Computed values

KLiMg2H6 (C2/m) was studied in HSE06 hybrid DFT, where its calculated band gap equals 4.50 eV.

cubic RhBiSe (P213) was studied in HSE06 hybrid DFT, where its calculated band gap equals 0.70 eV.

trigonal La2GeI2 (P-3m1) was studied in HSE06 hybrid DFT, where its calculated band gap equals 0.61 eV.

tetragonal ZnBa2F6 (I4/mmm) was studied in r2SCAN+rVV10, where its calculated band gap equals 5.71 eV.

pyrite-type CdSe2 was studied in HSE06 hybrid DFT, where its calculated band gap equals 1.48 eV.

Within r2SCAN0, tetragonal boron oxyfluoride (I-4) is found to have a calculated band gap of 9.92 eV.

trigonal OsK3O5 (P3121) was studied in r2SCAN meta-GGA, where its calculated band gap equals 0.23 eV.

Within DFT (PBE), hexagonal Zn3Cs2As3 (P-62m) is found to have a calculated band gap of 0.00 eV.